Computed values

Formula; Symmetry; Functional; Remark; Result
AuAl; P2_13; r²SCAN; doubtful: the cell is unstable against strain in DFT; "stiffness matrix element C11 46.61 GPa; stiffness matrix element C12 148.5 GPa; stiffness matrix element C44 20.42 GPa"
RbICl2; P6_3/mmc; PBEsol; -; computed smallest valence-to-conduction band gap at the same k-point 2.228 eV